According to LAK with a full core hole on r2SCAN geometries, an O atom (neighbours Ga at 1.84 Å (which has 4 O), In at 2.13 Å (5 O), In at 2.15 Å (5 O); 2.36 Å from the defect) at an O vacancy (charge 0; the missing O was bonded to 1 In, 1 Ga and 2 Zn; nearest metals Zn at 1.6 Å, Zn at 1.6 Å, In at 2.0 Å, Ga at 2.3 Å and Zn at 3.3 Å) in amorphous In-Ga-Zn oxide (In:Ga:Zn = 2:1:3) (1 eV broadening, energy scale calibrated to ZnO's measured peak) (remark: not checked against measurements; a learned potential made the glass) has an O K-edge peak absorption cross section (single peak) of 0.94 Mb. According to r2SCAN with a full core hole, an O atom (neighbours Zn at 1.94 Å (which has 4 O), Zn at 1.97 Å (4 O), Zn at 2.00 Å (4 O), In at 2.24 Å (6 O)) in amorphous In-Zn-O with In:Zn = 1:2 (pristine, quenched model 5, 1 eV broadening, energies calibrated against the measured ZnO peak) (remark: not checked against measurements; a learned potential made the glass) has a cross section at the 1st of 2 maxima in the O K-edge NEXAFS spectrum of 1.05 Mb and an O K-edge absorption cross section at the 2nd of 2 peaks of 0.47 Mb. At the r2SCAN with half a core hole level, an O atom (neighbours Ga at 1.92 Å (which has 3 O), Zn at 1.93 Å (3 O), Zn at 1.94 Å (4 O), Zn at 2.08 Å (4 O); 2.83 Å from the defect) at an O vacancy (charge 0; the missing O was bonded to 2 Ga and 1 Zn; nearest metals Ga at 1.5 Å, Ga at 1.6 Å, Zn at 1.9 Å, Zn at 3.1 Å and Ga at 3.7 Å) in amorphous InGaZnO4 of low density (5.24 g/cm³) (1 eV broadening, energy scale calibrated to ZnO's measured peak) (remark: not checked against measurements; a learned potential made the glass) shows a cross section at the 1st of 4 maxima in the O K-edge NEXAFS spectrum of 1.06 Mb, an O K-edge absorption cross section at the 2nd of 4 peaks of 1.04 Mb, an O K-edge XANES peak cross-section (peak 3 of 4) of 0.81 Mb and an absolute height of the 4th of 4 oxygen K-edge XAS peaks of 0.52 Mb. According to r2SCAN with half a core hole, an O atom (neighbours Zn at 2.05 Å (which has 5 O), In at 2.14 Å (5 O), In at 2.17 Å (6 O), In at 2.17 Å (5 O); 3.39 Å from the defect) at an O vacancy (charge +2; the missing O was bonded to 3 In and 1 Zn; nearest metals Zn at 1.3 Å, In at 2.3 Å, In at 2.4 Å, In at 2.9 Å and Zn at 3.2 Å) in amorphous In-Zn oxide (In:Zn = 5:1) (1 eV broadening, energy scale calibrated to ZnO's measured peak) (remark: not checked against measurements; a learned potential made the glass; includes a lasting rearrangement of the glass) has a cross section at the 1st of 4 maxima in the O K-edge NEXAFS spectrum of 0.76 Mb, an O K-edge absorption cross section at the 2nd of 4 peaks of 0.97 Mb, an O K-edge XANES peak cross-section (peak 3 of 4) of 1.06 Mb and an absolute height of the 4th of 4 oxygen K-edge XAS peaks of 0.81 Mb. According to r2SCAN with half a core hole, an O atom (neighbours Zn at 1.97 Å (which has 4 O), In at 2.02 Å (5 O), Zn at 2.04 Å (5 O); 3.74 Å from the defect) at an O vacancy (charge 0; the missing O was bonded to 1 In and 3 Zn; nearest metals Zn at 1.9 Å, In at 2.2 Å, Zn at 2.3 Å, Zn at 2.3 Å and In at 3.3 Å) in amorphous In-Zn-O with In:Zn = 2:1 (smeared by 1 eV, energy axis anchored to the peak position measured for ZnO) (remark: not checked against measurements; a learned potential made the glass; includes a lasting rearrangement of the glass) has a cross section at the 1st of 3 maxima in the O K-edge NEXAFS spectrum of 0.86 Mb, an O K-edge absorption cross section at the 2nd of 3 peaks of 1.12 Mb and an O K-edge XANES peak cross-section (peak 3 of 3) of 0.66 Mb. At the r2SCAN with a full core hole level, an O atom (neighbours Ga at 1.86 Å (which has 4 O), In at 2.19 Å (6 O), In at 2.36 Å (6 O), In at 2.54 Å (6 O)) in amorphous In-Ga-Zn-O (In:Ga:Zn = 3:2:1) (pristine, quenched model 8, 1 eV broadening, energies calibrated against the measured ZnO peak) (remark: not checked against measurements; a learned potential made the glass) shows a cross section at the 1st of 3 maxima in the O K-edge NEXAFS spectrum of 0.97 Mb, an O K-edge absorption cross section at the 2nd of 3 peaks of 1.17 Mb and an O K-edge XANES peak cross-section (peak 3 of 3) of 0.39 Mb. According to r2SCAN with half a core hole, an O atom (neighbours Ga at 1.89 Å (which has 5 O), Zn at 2.04 Å (4 O), In at 2.19 Å (6 O), In at 2.32 Å (7 O)) in amorphous In-Ga-Zn-O (In:Ga:Zn = 1:2:1) (pristine, quenched model 7, 1 eV broadening, energies calibrated against the measured ZnO peak) (remark: not checked against measurements; a learned potential made the glass) has a cross section at the 1st of 4 maxima in the O K-edge NEXAFS spectrum of 1.37 Mb, an O K-edge absorption cross section at the 2nd of 4 peaks of 1.05 Mb, an O K-edge XANES peak cross-section (peak 3 of 4) of 0.60 Mb and an absolute height of the 4th of 4 oxygen K-edge XAS peaks of 0.47 Mb. At the r2SCAN with a full core hole level, an O atom (neighbours Ga at 1.84 Å (which has 4 O), Ga at 1.84 Å (4 O), Zn at 1.96 Å (4 O)) in amorphous Ga-Zn-O with Ga:Zn = 1:2 (pristine, quenched model 1, 1 eV broadening, energies calibrated against the measured ZnO peak) (remark: not checked against measurements; a learned potential made the glass) shows an O K-edge peak absorption cross section (single peak) of 1.26 Mb. At the r2SCAN with a full core hole level, an O atom (neighbours Ga at 1.82 Å (which has 4 O), Ga at 1.87 Å (5 O), Ga at 2.03 Å (5 O); 2.81 Å from the defect) at an O vacancy (charge 0; the missing O was bonded to 1 In and 2 Ga; nearest metals Ga at 1.8 Å, In at 1.8 Å, Ga at 2.6 Å, Ga at 3.3 Å and Ga at 3.3 Å) in amorphous In-Ga-Zn-O (In:Ga:Zn = 1:4:1) (smeared by 1 eV, energy axis anchored to the peak position measured for ZnO) (remark: not checked against measurements; a learned potential made the glass) shows a cross section at the 1st of 3 maxima in the O K-edge NEXAFS spectrum of 1.03 Mb, an O K-edge absorption cross section at the 2nd of 3 peaks of 1.09 Mb and an O K-edge XANES peak cross-section (peak 3 of 3) of 0.73 Mb. According to LAK with a full core hole on r2SCAN geometries, an O atom (neighbours Ga at 1.90 Å (which has 4 O), Ga at 2.02 Å (5 O), Zn at 2.06 Å (4 O), Zn at 2.12 Å (4 O); 3.36 Å from the defect) at an O vacancy (charge +2; the missing O was bonded to 1 Ga and 2 Zn; nearest metals Zn at 1.8 Å, Zn at 1.8 Å, Ga at 2.9 Å, Zn at 3.1 Å and Zn at 3.5 Å) in amorphous Ga-Zn-O with Ga:Zn = 1:5 (smeared by 1 eV, energy axis anchored to the peak position measured for ZnO) (remark: not checked against measurements; a learned potential made the glass) has a cross section at the 1st of 3 maxima in the O K-edge NEXAFS spectrum of 1.05 Mb, an O K-edge absorption cross section at the 2nd of 3 peaks of 0.81 Mb and an O K-edge XANES peak cross-section (peak 3 of 3) of 0.78 Mb. At the r2SCAN with half a core hole level, an O atom (neighbours Ga at 1.86 Å (which has 4 O), Ga at 1.88 Å (4 O), Zn at 1.90 Å (4 O)) in amorphous In-Ga-Zn-O (In:Ga:Zn = 1:3:6) (pristine, quenched model 5, 1 eV broadening, energies calibrated against the measured ZnO peak) (remark: not checked against measurements; a learned potential made the glass) shows a cross section at the 1st of 2 maxima in the O K-edge NEXAFS spectrum of 1.39 Mb and an O K-edge absorption cross section at the 2nd of 2 peaks of 0.47 Mb. At the r2SCAN with half a core hole level, an O atom (of a hydroxyl; neighbours Ga at 1.90 Å (which has 4 O), Ga at 1.93 Å (4 O); H at 1.000 Å; 1.0 Å from the defect) at interstitial H (charge +1; as a hydroxyl; nearest metals Ga at 2.4 Å, Zn at 2.5 Å, Ga at 2.5 Å, Ga at 2.6 Å and Zn at 3.3 Å) in amorphous Ga-Zn oxide (Ga:Zn = 2:1) (1 eV broadening, energy scale calibrated to ZnO's measured peak) (remark: not checked against measurements; a learned potential made the glass) shows a cross section at the 1st of 3 maxima in the O K-edge NEXAFS spectrum of 1.00 Mb, an O K-edge absorption cross section at the 2nd of 3 peaks of 1.22 Mb and an O K-edge XANES peak cross-section (peak 3 of 3) of 1.22 Mb. At the LAK with a full core hole on r2SCAN geometries level, an O atom (neighbours Ga at 1.91 Å (which has 4 O), In at 2.25 Å (5 O), In at 2.26 Å (5 O), In at 2.53 Å (6 O); 3.18 Å from the defect) at an O vacancy (charge +2; the missing O was bonded to 2 In and 2 Ga; nearest metals Ga at 2.3 Å, In at 2.3 Å, Ga at 2.4 Å, In at 2.6 Å and Ga at 3.4 Å) in amorphous In-Ga-O with In:Ga = 3:1 (smeared by 1 eV, energy axis anchored to the peak position measured for ZnO) (remark: not checked against measurements; a learned potential made the glass; includes a lasting rearrangement of the glass) shows a cross section at the 1st of 2 maxima in the O K-edge NEXAFS spectrum of 1.33 Mb and an O K-edge absorption cross section at the 2nd of 2 peaks of 0.67 Mb. At the r2SCAN with half a core hole level, an O atom (neighbours Ga at 1.83 Å (which has 4 O), Ga at 1.86 Å (4 O), Ga at 1.92 Å (5 O)) in amorphous Ga2O3 (a-Ga2O3) (pristine, quenched model 5, 1 eV broadening, energies calibrated against the measured ZnO peak) (remark: not checked against measurements; a learned potential made the glass) shows a cross section at the 1st of 2 maxima in the O K-edge NEXAFS spectrum of 1.27 Mb and an O K-edge absorption cross section at the 2nd of 2 peaks of 1.40 Mb. At the r2SCAN with half a core hole level, an O atom (neighbours Zn at 1.93 Å (which has 4 O), Zn at 1.97 Å (4 O), In at 2.15 Å (5 O), In at 2.24 Å (6 O)) in amorphous In-Zn oxide (In:Zn = 1:3) (defect-free, quenched sample 6, 1 eV broadening, energy scale calibrated to ZnO's measured peak) (remark: not checked against measurements; a learned potential made the glass) shows a cross section at the 1st of 3 maxima in the O K-edge NEXAFS spectrum of 1.24 Mb, an O K-edge absorption cross section at the 2nd of 3 peaks of 1.17 Mb and an O K-edge XANES peak cross-section (peak 3 of 3) of 0.38 Mb. At the LAK with a full core hole on r2SCAN geometries level, an O atom (neighbours In at 2.07 Å (which has 5 O), In at 2.12 Å (6 O), In at 2.14 Å (6 O)) in amorphous In-Ga-Zn-O (In:Ga:Zn = 10:1:1) (pristine, quenched model 7, 1 eV broadening, energies calibrated against the measured ZnO peak) (remark: not checked against measurements; a learned potential made the glass) shows a cross section at the 1st of 5 maxima in the O K-edge NEXAFS spectrum of 0.90 Mb, an O K-edge absorption cross section at the 2nd of 5 peaks of 0.75 Mb, an O K-edge XANES peak cross-section (peak 3 of 5) of 0.63 Mb, an absolute height of the 4th of 5 oxygen K-edge XAS peaks of 0.41 Mb and an absolute height of the 5th of 5 oxygen K-edge XAS peaks of 0.41 Mb. At the r2SCAN with a full core hole level, an O atom (neighbours Ga at 1.87 Å (which has 5 O), Zn at 1.90 Å (3 O), Ga at 1.92 Å (6 O)) in amorphous Ga-Zn-O with Ga:Zn = 5:1 (pristine, quenched model 4, 1 eV broadening, energies calibrated against the measured ZnO peak) (remark: not checked against measurements; a learned potential made the glass) shows a cross section at the 1st of 3 maxima in the O K-edge NEXAFS spectrum of 1.12 Mb, an O K-edge absorption cross section at the 2nd of 3 peaks of 0.70 Mb and an O K-edge XANES peak cross-section (peak 3 of 3) of 0.83 Mb. According to LAK with a full core hole on r2SCAN geometries, an O atom (neighbours Ga at 1.79 Å (which has 4 O), In at 2.04 Å (5 O), In at 2.27 Å (4 O); 3.27 Å from the defect) at an O vacancy (charge 0; the missing O was bonded to 2 In and 1 Ga; nearest metals In at 1.7 Å, In at 1.9 Å, Ga at 2.0 Å, In at 3.6 Å and In at 3.8 Å) in amorphous In-Ga-O with In:Ga = 2:1 (smeared by 1 eV, energy axis anchored to the peak position measured for ZnO) (remark: not checked against measurements; a learned potential made the glass) has a cross section at the 1st of 3 maxima in the O K-edge NEXAFS spectrum of 0.84 Mb, an O K-edge absorption cross section at the 2nd of 3 peaks of 0.84 Mb and an O K-edge XANES peak cross-section (peak 3 of 3) of 0.39 Mb. At the LAK with a full core hole on r2SCAN geometries level, an O atom (neighbours Ga at 1.89 Å (which has 4 O), Ga at 1.90 Å (4 O), Ga at 1.99 Å (4 O), Zn at 2.48 Å (4 O); 2.62 Å from the defect) at an O vacancy (charge +2; the missing O was bonded to 1 Ga and 3 Zn; nearest metals Ga at 2.2 Å, Zn at 2.7 Å, Zn at 2.8 Å, Zn at 2.8 Å and Zn at 3.1 Å) in amorphous Ga-Zn-O with Ga:Zn = 1:1 (smeared by 1 eV, energy axis anchored to the peak position measured for ZnO) (remark: not checked against measurements; a learned potential made the glass; includes a lasting rearrangement of the glass) shows an O K-edge peak absorption cross section (single peak) of 1.61 Mb. According to r2SCAN with half a core hole, an O atom (neighbours In at 2.17 Å (which has 6 O), In at 2.19 Å (6 O), In at 2.35 Å (6 O), In at 2.40 Å (5 O); 3.86 Å from the defect) at an O vacancy (charge 0; the missing O was bonded to 4 In; nearest metals In at 1.8 Å, In at 2.0 Å, In at 2.4 Å, In at 2.7 Å and In at 3.6 Å) in amorphous In-Ga-Zn-O (In:Ga:Zn = 4:1:1) (smeared by 1 eV, energy axis anchored to the peak position measured for ZnO) (remark: not checked against measurements; a learned potential made the glass; it may ionize in a larger cell) has a cross section at the 1st of 2 maxima in the O K-edge NEXAFS spectrum of 1.12 Mb and an O K-edge absorption cross section at the 2nd of 2 peaks of 1.15 Mb. According to LAK with a full core hole on r2SCAN geometries, an O atom (of a hydroxyl; neighbours Zn at 2.08 Å (which has 5 O), In at 2.23 Å (6 O), In at 2.28 Å (7 O); H at 0.973 Å; 0.97 Å from the defect) at interstitial H (charge +1; as a hydroxyl; nearest metals Zn at 2.5 Å, In at 2.7 Å, Zn at 2.7 Å, In at 2.8 Å and Ga at 3.1 Å) in amorphous In-Ga-Zn-O (In:Ga:Zn = 2:3:1) (smeared by 1 eV, energy axis anchored to the peak position measured for ZnO) (remark: not checked against measurements; a learned potential made the glass; includes a lasting rearrangement of the glass) has a cross section at the 1st of 2 maxima in the O K-edge NEXAFS spectrum of 1.27 Mb and an O K-edge absorption cross section at the 2nd of 2 peaks of 0.46 Mb. According to r2SCAN with half a core hole, an O atom (neighbours Zn at 1.89 Å (which has 4 O), Zn at 1.91 Å (4 O), Zn at 1.93 Å (4 O)) in amorphous In-Zn-O with In:Zn = 1:5 (pristine, quenched model 1, 1 eV broadening, energies calibrated against the measured ZnO peak) (remark: not checked against measurements; a learned potential made the glass) has a cross section at the 1st of 2 maxima in the O K-edge NEXAFS spectrum of 1.07 Mb and an O K-edge absorption cross section at the 2nd of 2 peaks of 0.69 Mb. According to r2SCAN with half a core hole, an O atom (neighbours Ga at 1.88 Å (which has 4 O), Zn at 2.14 Å (4 O), In at 2.14 Å (5 O), In at 2.18 Å (6 O); 2.6 Å from the defect) at an O vacancy (charge 0; the missing O was bonded to 2 In and 2 Zn; nearest metals Zn at 1.4 Å, Zn at 1.5 Å, In at 2.4 Å, In at 2.6 Å and Zn at 3.6 Å) in amorphous In-Ga-Zn-O (In:Ga:Zn = 3:1:1) (smeared by 1 eV, energy axis anchored to the peak position measured for ZnO) (remark: not checked against measurements; a learned potential made the glass) has a cross section at the 1st of 2 maxima in the O K-edge NEXAFS spectrum of 1.11 Mb and an O K-edge absorption cross section at the 2nd of 2 peaks of 1.09 Mb. According to r2SCAN with half a core hole, the mean spectrum of 8 random O atoms in amorphous In-Ga-Zn-O (In:Ga:Zn = 5:1:3) (pristine, quenched model 6, 1 eV broadening, energies calibrated against the measured ZnO peak) (remark: not checked against measurements; a learned potential made the glass) has a cross section at the 1st of 2 maxima in the O K-edge NEXAFS spectrum of 0.91 Mb and an O K-edge absorption cross section at the 2nd of 2 peaks of 0.92 Mb. According to LAK with a full core hole on r2SCAN geometries, an O atom (neighbours In at 2.08 Å (which has 5 O), In at 2.10 Å (4 O), In at 2.27 Å (4 O), In at 2.30 Å (5 O); 2.69 Å from the defect) at an O vacancy (charge 0; the missing O was bonded to 3 In and 1 Zn; nearest metals Zn at 1.5 Å, In at 2.1 Å, In at 2.1 Å, In at 2.6 Å and In at 3.5 Å) in amorphous In-Ga-Zn-O (In:Ga:Zn = 2:1:1) (smeared by 1 eV, energy axis anchored to the peak position measured for ZnO) (remark: not checked against measurements; a learned potential made the glass; it may ionize in a larger cell) has a cross section at the 1st of 5 maxima in the O K-edge NEXAFS spectrum of 0.95 Mb, an O K-edge absorption cross section at the 2nd of 5 peaks of 0.67 Mb, an O K-edge XANES peak cross-section (peak 3 of 5) of 0.41 Mb, an absolute height of the 4th of 5 oxygen K-edge XAS peaks of 0.37 Mb and an absolute height of the 5th of 5 oxygen K-edge XAS peaks of 0.40 Mb. At the LAK with a full core hole on r2SCAN geometries level, an O atom (neighbours Ga at 1.85 Å (which has 5 O), Ga at 1.87 Å (4 O), In at 2.16 Å (5 O)) in amorphous In-Ga-O with In:Ga = 1:5 (pristine, quenched model 6, 1 eV broadening, energies calibrated against the measured ZnO peak) (remark: not checked against measurements; a learned potential made the glass) shows a cross section at the 1st of 4 maxima in the O K-edge NEXAFS spectrum of 1.32 Mb, an O K-edge absorption cross section at the 2nd of 4 peaks of 1.14 Mb, an O K-edge XANES peak cross-section (peak 3 of 4) of 0.48 Mb and an absolute height of the 4th of 4 oxygen K-edge XAS peaks of 0.41 Mb. At the r2SCAN with a full core hole level, the mean spectrum of 8 random O atoms in amorphous In-Ga-Zn-O (In:Ga:Zn = 2:2:1) (pristine, quenched model 6, 1 eV broadening, energies calibrated against the measured ZnO peak) (remark: not checked against measurements; a learned potential made the glass) shows a cross section at the 1st of 2 maxima in the O K-edge NEXAFS spectrum of 0.94 Mb and an O K-edge absorption cross section at the 2nd of 2 peaks of 0.77 Mb. At the LAK with a full core hole on r2SCAN geometries level, an O atom (neighbours In at 2.11 Å (which has 5 O), In at 2.19 Å (6 O), In at 2.31 Å (6 O), In at 2.34 Å (6 O), In at 2.62 Å (6 O); 2.44 Å from the defect) at an O vacancy (charge +2; the missing O was bonded to 3 In; nearest metals In at 2.2 Å, In at 2.3 Å, In at 2.4 Å, In at 3.1 Å and In at 3.2 Å) in amorphous In2O3 (1 eV broadening, energy scale calibrated to ZnO's measured peak) (remark: not checked against measurements; a learned potential made the glass) shows a cross section at the 1st of 2 maxima in the O K-edge NEXAFS spectrum of 1.09 Mb and an O K-edge absorption cross section at the 2nd of 2 peaks of 0.84 Mb. According to r2SCAN with half a core hole, an O atom (of a hydroxyl; neighbours Ga at 1.96 Å (which has 5 O), In at 2.26 Å (6 O), In at 2.26 Å (6 O); H at 1.004 Å; 1.0 Å from the defect) at interstitial H (charge +1; as a hydroxyl; nearest metals Ga at 2.5 Å, Ga at 2.5 Å, Zn at 2.6 Å, In at 2.7 Å and In at 2.7 Å) in amorphous In-Ga-Zn-O (In:Ga:Zn = 2:1:2) (smeared by 1 eV, energy axis anchored to the peak position measured for ZnO) (remark: not checked against measurements; a learned potential made the glass; includes a lasting rearrangement of the glass) has a cross section at the 1st of 2 maxima in the O K-edge NEXAFS spectrum of 0.79 Mb and an O K-edge absorption cross section at the 2nd of 2 peaks of 1.67 Mb.